Simulation summary

[HSE06+D3(BJ)] ordered SnS₁.₅Te₀.₅ in P3m1, #156, Ge_Sn center (next to 3 S and 3 Te), 1 in every 8 substituted (remark: doubtful: it includes the strain energy of another functional's geometry): substitution energy = 0.67 eV
[DFT-HSE06] In3Ga4AlN8 in R3m, Pb substituting for In (site 2 of 3), 1 in 9 (remark: doubtful: it includes the strain energy of another functional's geometry): substitution energy = 2.65 eV
[DFT-PBEsol] Cd₃SnTe₄ in I4̄2m, #121, Al_Sn center, 1 in every 4 substituted: substitution energy = -0.12 eV
[PET-MAD-S 1.6 (machine-learned potential)] Mg₂Pt₉Ru in P4/mmm, #123, Ag_Pt center (site 3 of 4), 1 in every 18 substituted: substitution energy = 0.65 eV
[DFT-HSE06] PtS₆Sn₃Te₂ in Cm, #8, In_Sn center (next to 4 S and 2 Te), 1 in every 12 substituted (remark: doubtful: it includes the strain energy of another functional's geometry): substitution energy = 0.08 eV
[rev-vdW-DF2] As₅In₇Sb₂ in C2/m, #12, S_Sb center, 1 in every 4 substituted (remark: doubtful: it includes the strain energy of another functional's geometry): substitution energy = -1.61 eV
[DFT (LDA)] chalcopyrite AlCuS₂, Sb_Al center, 1 in every 8 substituted (remark: doubtful: it includes the strain energy of another functional's geometry): substitution energy = 3.59 eV
[r²SCAN+rVV10] rhombohedral β-CCuNS, Se_N center, 1 in every 13 substituted (remark: doubtful: it includes the strain energy of another functional's geometry): substitution energy = 3.12 eV
[DFT-HSE06] Mg2VO4 in Fd-3m, Ga substituting for Mg, 1 in 8 (remark: doubtful: the cells may be in different spin or electronic states, so their differences needn't come from the stated change): substitution energy = 2.60 eV
[DFT-r2SCAN] IrNb₃ in Pm3̄n, #223, Sb_Ir center, 1 in every 8 substituted: substitution energy = 1.21 eV
[r²SCAN+SOC] MgTi3N in R-3m, Hf substituting for Ti, 1 in 21 (remark: doubtful: it includes the strain energy of another functional's geometry): substitution energy = 0.27 eV
[DFT-HSE06] B-O₅V₂, Rh_V center, 1 in every 8 substituted (remark: doubtful: it includes the strain energy of another functional's geometry): substitution energy = 7.12 eV
[DFT-HSE06] L12 Pt3In in Pm-3m, Sb substituting for Pt, 1 in 24: substitution energy = -0.58 eV
[DFT-r2SCAN] C₄MoNbSi₂ in P3m1, #156, In_Mo center, 1 in every 4 substituted: substitution energy = 0.57 eV
[DFT-PBEsol] Cu₄Ge₃SnY₂ in C222, #21, Zn_Cu center (site 3 of 3), 1 in every 12 substituted: substitution energy = 0.38 eV
[vdW-DF3-opt2] rock-salt CNb, Ba_Nb center, 1 in every 16 substituted (remark: doubtful: it includes the strain energy of another functional's geometry): substitution energy = 8.41 eV
[PET-OMat-S (machine-learned potential)] Ca₂NiZn₇ in C222, #21, Au_Zn center (site 2 of 5), 1 in every 21 substituted: substitution energy = -0.52 eV
[rVV10] hexagonal Sb₂Te in P3̄m1, #164, In_Sb center (site 2 of 3), 1 in every 24 substituted: substitution energy = -0.32 eV
[DFT-r2SCAN] CrMn₂Si in Fm3̄m, #225, Co_Mn center, 1 in every 16 substituted: substitution energy = -0.24 eV
[vdW-DF-C09] CuLaO₂ in P6₃/mmc, #194, Ni_Cu center, 1 in every 8 substituted (remark: doubtful: it includes the strain energy of another functional's geometry): substitution energy = 0.76 eV
[DFT-PBEsol] GaPPt₅ in P4/mmm, #123, Cd_Ga center, 1 in every 4 substituted: substitution energy = 0.64 eV
[DFT-PBEsol] Cr₂CuSe₄ in I4₁/amd, #141, Bi_Cu center, 1 in every 4 substituted: substitution energy = 1.23 eV
[DFT-PBEsol] alpha-PbO2-type GeO₂ in Pbcn, #60, Pt_Ge center, 1 in every 16 substituted: substitution energy = 3.66 eV
[DFT-PBEsol] Se₄Ti₅ in I4/m, #87, P_Se center, 1 in every 12 substituted: substitution energy = 0.30 eV